LiMgN (space group F-43m), neutral Li vacancy, 48-atom cell, from the pure elements by r2SCAN+rVV10 (remark: doubtful: it includes the strain energy of another functional's geometry) => energy of formation 2.2 eV
Sr2ScZrO6 (space group P21/c), (010) surface, 5.8 Å film by r²SCAN => average nearest-neighbour interatomic distance 2.087 angstrom, slab thickness between the outermost nuclei 4.852 angstrom, minimum interatomic distance 1.956 angstrom
trigonal AlAgY (space group P31m, trigonal), magnesium dopant on a silver site (Mg<sub>Ag</sub>) (next to 6 Al and 3 Y), substituted fraction x = 1/9 by HSE06 => DOS near E<sub>F</sub> (about ±0.4 eV) 0.454 states/eV per atom
Zn<sub>2</sub>AuPd<sub>6</sub>, film, in (010) orientation,, approximately 11 Å in thickness, {001}-oriented in the parent tetragonal frame, copper in place of the outermost palladium by PBEsol => average nearest-neighbour interatomic distance 2.524 angstrom, thickness d from the bottommost to the topmost atom 8.807 angstrom, distance from a substituent to the closest unsubstituted atom of the slab 2.478 angstrom
Sc3CoAg2 (space group Cmmm), neutral Sc vacancy (14-fold site), 36-atom cell by r²SCAN => DOS near E<sub>F</sub> (about ±0.4 eV) 0.701 states/eV per atom
monoclinic Nb<sub>2</sub>Te (110) surface (space group C2/m, monoclinic), film thickness 10.2 Å by HSE06 => workfunction 3.7 eV
monoclinic Ni<sub>3</sub>Pt<sub>5</sub>Ge<sub>7</sub>Si (space group Pm, monoclinic), arsenic dopant on a germanium site (As<sub>Ge</sub>) (site 7 of 7), substituted fraction x = 1/21 by PET-MAD-S 1.6 (machine-learned potential) => substitution energy 0.2 eV
hexagonal HfSe (space group P6<sub>3</sub>/mmc, hexagonal), neutral missing hafnium atom (v<sub>Hf</sub>), 36-site supercell by HSE06 => DOS near E<sub>F</sub> (about ±0.4 eV) 0.280 states/eV per atom
tetragonal Zn<sub>3</sub>CoTi<sub>4</sub> (110) surface (space group P4/mmm, tetragonal), film thickness 4.3 Å by PET-OMat-S (machine-learned potential) => specific surface energy 1.6 J m⁻²
rhombohedral ordered Sb<sub>2</sub>S<sub>1.5</sub>Se<sub>0.5</sub>Te (space group R3m, rhombohedral) by HSE06+D3(BJ) => calculated widest gap in the density of states around E<sub>F</sub> 0.500 eV, calculated ε(lowest unoccupied) − ε(highest occupied) 0.500 eV
Cu2ZnSnS4 (space group Pmn21), Nb substituting for Sn, 1 in 4 by r²SCAN => total spin magnetic moment of the cell 1 μB, highest spin magnetic moment among all atomic sites 0.662 μB
Zr5TaAsN5 (space group P1), far pair by r²SCAN => DOS near E<sub>F</sub> (about ±0.4 eV) 0.348 states/eV per atom